| Crystal | System | Functional | Remark | Result |
|---|---|---|---|---|
| H-covered Si(111) | reaction SiHCl3(g) + H* → SiHCl2* + HCl(g) (exchange with a surface group; the two bonds swap partners) at a surface Si atom, 1.15 nm² cell | HSE06-D3(BJ)//r2SCAN+rVV10 with a ωB97M-V cluster correction | not checked against measurements | intrinsic activation energy (adsorbed state to transition state) 2.46 eV; TS energy relative to isolated reactants 2.12 eV; reverse activation barrier Ea,r with respect to the adsorbed products 1.80 eV; maximum rise in energy from any state to a later one on the full reaction and desorption profile 2.46 eV |
| Ru(0001) clean surface | reaction Me* + H* → CH4 (ligand's removal by adsorbed hydrogen; following CH4 → Me* + H*), surface supercell of 1.01 nm² | r2SCAN+rVV10 | not checked against measurements | E_act 1.18 eV; Eb,rev referenced to the adsorbed products 0.64 eV |
| otherwise clean Ge(001)-(2×1) surface | reaction H* + H* → H2(g) (recombinative desorption) at neighbouring atoms of two dimers in one row (Ge-H and Sn-H), surface supercell of 2.56 nm² | HSE06-D3(BJ)//r2SCAN+rVV10 | r2SCAN+rVV10 missed its lab check on barriers | E_act 1.33 eV; Eb,rev referenced to the adsorbed products 0.73 eV |
| otherwise H-terminated Si(001)-(2×1) | reaction I* + H* → HI(g) (recombinative desorption) at the two atoms of one dimer (Ge-I and Ge-H), surface supercell of 2.36 nm² | r2SCAN+rVV10 | this method missed its lab check on barriers; a lower path may exist; a spin crossing wasn't calculated | E_act 2.49 eV; backward barrier from an intermediate 0.28 eV; maximum uphill energy along the full pathway through desorption, from any state to any later one 2.53 eV |
| clean TiO2(110) (rutile) | etch step F2(g) → F (on 1 O) + F (on 1 Ti) (F2 breaking its F-F bond), cell area 1.15 nm² | rev-vdW-DF2//r2SCAN+rVV10 | not checked against measurements; a barrierless path may exist; sensitive to the slab's thickness | barrier height measured from the adsorbed state 0.01 eV; transition state energy with respect to the separated reactants -0.20 eV; backward reaction barrier 2.29 eV; overall energy barrier (largest energy rise from any state to any later state) 0.01 eV |
| pristine (100) surface of TiN | reaction MoF6 → MoF6* (between the inhibitors) at a full inhibitor layer of butylphosphonic acid (bound by BuPO3H2 → PC4H10O3* + ½ H2; 5.6 per nm²), less one molecule per cell,, supercell area of 1.78 nm² | rev-vdW-DF2//r2SCAN+rVV10 | not checked against measurements; the adsorbed precursor is ionized, so this holds only at about one per cell; the top may be a constrained point on the way into the layer | barrier height measured from the adsorbed state 0.45 eV |
| α-cristobalite SiO2(101) at a hydroxyl coverage of 4.9 nm⁻² (one OH per silanol Si) | reaction O-SiH3* + NH2 → O-SiH2* + NH3 (hydrogen abstraction by a radical; following O-H* + SiH3(NiPr2) → O-SiH3* + HNiPr2; the grafted Si is bonded to one O of the surface), simulation cell of area 1.63 nm² | HSE06-D3(BJ)//r2SCAN+rVV10 with a ωB97M-V cluster correction | not checked against measurements; depends by tenths of an eV on whether the radical is hydrogen-bonded; depends on whether the radical takes a hydrogen bond | intrinsic activation energy (adsorbed state to transition state) 0.37 eV; TS energy relative to isolated reactants -0.09 eV; reverse activation barrier Ea,r with respect to the adsorbed products 1.18 eV; maximum rise in energy from any state to a later one on the full reaction and desorption profile 0.56 eV |
| (10-10)-oriented AlN functionalized with a single NH2 at every surface Al site and a single H at every surface N site | reaction N-AlMe(OiPr)* + NH2 → N-Al(OiPr)(CH2)* + NH3 (hydrogen abstraction by a radical; following N-H* + AlMe2(OiPr) → N-AlMe(OiPr)* + CH4; the grafted Al is bonded to one N and one NH2 of the surface), simulation cell of area 0.93 nm² | HSE06-D3(BJ)//r2SCAN+rVV10 | not checked against measurements | intrinsic activation energy (adsorbed state to transition state) 0.22 eV; TS energy relative to isolated reactants 0.03 eV; reverse activation barrier Ea,r with respect to the adsorbed products 0.73 eV; maximum rise in energy from any state to a later one on the full reaction and desorption profile 0.24 eV |
| clean W(110) surface | reaction MoO2Cl2 → MoO2Cl2* (between the inhibitors) at a full inhibitor layer of pyridine (bound by pyridine → C5H4N* + ½ H2; 4.7 per nm²), supercell area of 1.48 nm² | optB88-vdW//r2SCAN+rVV10 | not checked against measurements; the adsorbed precursor is ionized, so this holds only at about one per cell; the inhibitors move aside, over an unknown barrier; the top may be a constrained point on the way into the layer | barrier height measured from the adsorbed state 0.71 eV |
| Ge(111) with a single fluorine atom chemisorbed on each first-layer germanium atom | etch step (*Ge)3GeF + HF(g) → (*Ge)2GeF2 + *GeH (HF breaking the Ge-Ge back bond), in-plane cell area of 1.25 nm² | r2SCAN+rVV10 | this method missed its lab check on barriers | barrier height ΔE‡ above the adsorbed pre-reaction complex 1.86 eV; ΔE‡_rev 1.00 eV; overall activation energy (maximum energy increase from any state to any subsequent state) 1.86 eV |
| a-Hf2Si2O5N2 | reaction Si-N + NH3 → Si-NH2 + H-N of one molecule with one Si-N bond, one 1.78 Å bond picked for low TS energy, with 2 O and 2 N on the attacked Si and 1 Si and 3 Hf on the leaving N, whose other bonds make 98°, 112° and 136° with the reacting bond | rev-vdW-DF2 on r2SCAN+rVV10 geometries | barely checked against measurements; a learned potential made the glass; other bonds change too; probably about 0.2 eV too low, to judge by coupled cluster on molecules; the search is unsure in glasses with a metal; the highest of 2 saddles; includes the molecule's move from another atom, where it may react more easily; a higher saddle may lie on the way | activation energy relative to the molecule's lowest-energy state next to the bond 0.38 eV |
| otherwise H-covered (11-20) surface of 4H-SiC | reaction H(g) + Cl* → HCl(g) (abstraction by a radical) at a surface Si atom, H on an adjacent C, 1.07 nm² surface cell | ωB97M-V//r2SCAN+rVV10 with a CCSD(T) cluster correction | r2SCAN+rVV10 missed its lab check on barriers | ΔE‡ (from the adsorbed state) 0.75 eV; ETS relative to separated reactants 0.78 eV; Eb,rev referenced to the adsorbed products 0.58 eV; maximum uphill energy along the full pathway through desorption, from any state to any later one 0.78 eV |
| amorphous HfO2 with 6.7 OH per nm² | reaction [C4H9S]* + Hf(OtBu)4 → OtBu* + [C4H9S]Hf(OtBu)3 (Hf(OtBu)4 = tetrakis(tert-butoxo)hafnium) at a full inhibitor layer of butanethiol (bound by BuSH + OH* → C4H9S* + H2O; 3.3 per nm²), 1.19 nm² cell | r2SCAN+rVV10 | not checked against measurements; crowded by its periodic images; from a constrained structure, not a true saddle; one patch of a glass that a learned potential made | barrier height measured from the adsorbed state 1.85 eV |
| wurtzite-type ZnO(10-10), clean surface | ligand transfer O* + COF2 → O-COF* + F*, which hands F to a top Zn atom (originally bonded to 3 O), cell area 1.34 nm² | ωB97M-V//r2SCAN+rVV10 | not checked against measurements | barrier height measured from the adsorbed state 0.18 eV; transition state energy with respect to the separated reactants -1.35 eV; backward reaction barrier 1.11 eV |
| Pt(111) bearing 3.7 terrace F per nm² | etch step *PtF2 + *F → PtF3(g) (the Pt is an adatom, and takes F from the terrace), cell area 1.07 nm² | RPBE//r2SCAN+rVV10 | not checked against measurements; its electronic state is in doubt | E_act 0.80 eV; reverse barrier height referenced to the adsorbed products 1.23 eV |
| InP(100)-(2×2), ending in P dimers with one H each | etch step *PH + HBr(g) → Br (on 2 In) + *PH-H (HBr splitting its H-Br bond), 1.39 nm² cell | HSE06-D3(BJ)//r2SCAN+rVV10 | not checked against measurements | barrier height measured from the adsorbed state 0.64 eV; transition state energy with respect to the separated reactants 0.11 eV; backward reaction barrier 1.33 eV |